ZnAl2O4 spinel, -0.5% axial strain in the [110] direction | r²SCAN (remark: doubtful) | hole conductivity effective mass (directional harmonic mean): 0.938 m_0
NaAlSe2 (space group I-42d) | r²SCAN | hole conductivity effective mass (directional harmonic mean): 0.639 m_0
NaInHfF6 (space group P312, no. 149), +3% biaxial strain parallel to (10-10), zero out-of-plane strain | r²SCAN | hole conductivity effective mass (directional harmonic mean): 1.862 m_0 | strain energy: 2.992 meV per atom | average in-plane stress (σ_xx + σ_yy)/2 (tensile > 0): 1.319 GPa
Cd2In2O5 (space group R3m, no. 160) | r²SCAN | hole conductivity effective mass (directional harmonic mean): 2.027 m_0
C6H18N8O6S2 (space group P-1), -1.2% biaxial strain in the (001) plane | r2SCAN+D3(BJ) (remark: doubtful: the cell isn't fully relaxed) | hole conductivity effective mass (directional harmonic mean): 6.433 m_0 | strain energy: 0.281 meV per atom | average in-plane stress (σ_xx + σ_yy)/2 (tensile > 0): -0.433 GPa
SiH8 (space group I-4m2, no. 119), under an applied pressure of 0.5 GPa | GLLB-SC (remark: doubtful) | hole conductivity effective mass (directional harmonic mean): 3.195 m_0
ZrNAt (space group Pmmn, no. 59) | rev-vdW-DF2 | hole conductivity effective mass (directional harmonic mean): 0.283 m_0 | Hill shear modulus: 25.32 GPa | E_Hill: 62.38 GPa | isotropic Poisson ratio (VRH): 0.232
C8H18N2O4 (space group C2/m, no. 12), under an applied pressure of 2 GPa | vdW-DF (remark: doubtful) | hole conductivity effective mass (directional harmonic mean): 4.015 m_0
C2N2O3 (space group Pnma, no. 62) | r2SCAN+D3(BJ) (remark: doubtful) | hole conductivity effective mass (directional harmonic mean): 3.639 m_0
Pb2Sn2HgS5 (space group Cm), +0.5% biaxial strain in the (001) plane | r²SCAN (remark: doubtful) | hole conductivity effective mass (directional harmonic mean): 0.340 m_0
CdBr2, sheet | r²SCAN (remark: doubtful) | hole conductivity effective mass (directional harmonic mean): 0.972 m_0
C14H4Se12 (space group P-1), on the lattice of C14H4S12 | rVV10 | hole conductivity effective mass (directional harmonic mean): 1.095 m_0
Hf2PtS6 (space group C2/m, no. 12), under an applied pressure of 6 GPa | rVV10 | hole conductivity effective mass (directional harmonic mean): 0.981 m_0
CuAgAl2Te4 (space group Aem2) | r²SCAN | hole conductivity effective mass (directional harmonic mean): 0.504 m_0 | energy relative to the I-4 ordering: 39.31 meV per atom
Li3NbSeTe3 (space group R3m) | r²SCAN | hole conductivity effective mass (directional harmonic mean): 1.134 m_0 | Hill shear modulus: 4.65 GPa | E_Hill: 11.85 GPa | elastic stiffness constant C11: 14.33 GPa | elastic stiffness constant C12: 4.37 GPa
NiPtF6 (space group R-3, no. 148) | HSE (remark: doubtful) | hole conductivity effective mass (directional harmonic mean): 3.281 m_0